DFT results

cadmium selenide in P6_3mc, antisite Se on the Cd sublattice (SeCd), position 2a, x/a = 0, y/b = 0, z/c = 0
functional: HSE06 hybrid DFT
(2+/1+) charge transition level above the VBM: 0.20 eV
(2+/1+) charge transition level below the CBM: 1.35 eV
(1+/0) charge transition level above the VBM: 0.51 eV
(1+/0) charge transition level below the CBM: 1.04 eV

ZnVO3(010) slab in P-1, O termination above VO
functional: r2SCAN meta-GGA
outward displacement of the outermost O atoms relative to the slab centre: 0.01 angstrom

SnIrS(001) slab in P2_1/c, S termination above Sn, from the bulk band edges
functional: HSE06 hybrid DFT
CBM depth below vacuum: 4.08 eV

double perovskite Ba2MgUO6(111) slab, half a plane of Mg termination above BaO3
functional: r2SCAN meta-GGA
surface energy γ: 1.06 J m⁻²